crystal, space group, case, method, remark, ionization potential [eV], measured
trigonal plumbic oxide(0001) slab, "P-3m1, trigonal", -, optB86b-vdW, -, 8.1, -
LaH3, Fm-3m, (111) surface, r2SCAN+rVV10, -, 3.4, -
rhombohedral germanium(II) iodide(10-11) slab, "R-3, rhombohedral", -, r2SCAN+D4, -, 5.4, -
cubic gallium(III) antimonide(110) slab, -, -, r2SCAN+rVV10, -, 4.7, "ionisation energy = 4.76 eV (single crystal, (110) face, photoelectric threshold)"
Cs2SnO2, Pnma, (001) surface, r2SCAN+rVV10, -, 2.2, -
alpha-lithium aluminium oxide(10-14) slab, -, -, r2SCAN+rVV10, -, 6.2, -
monoclinic lithium metahafnate(131) slab, "C2/c, monoclinic", -, r²SCAN, -, 5.8, -
cubic Be4P6N12S(100) slab, "I-43m, cubic", -, r²SCAN, -, 6.5, -
orthorhombic AlZn3NaS5(010) slab, "Cmc21, orthorhombic", -, r2SCAN+rVV10, -, 4.0, -
brown phase CuNd2BaO5(101) slab, -, -, r²SCAN, 4f levels left out, 3.6, -
cubic strontium metasilicate(211) slab, "Pm-3m, cubic", -, r2SCAN+rVV10, -, 6.1, -
hexagonal CuYTe2(10-10) slab, "P63mc, hexagonal", -, r2SCAN+rVV10, -, 5.0, -
MgZnSe2, P-4m2, (001) surface, r2SCAN+rVV10, -, 6.4, -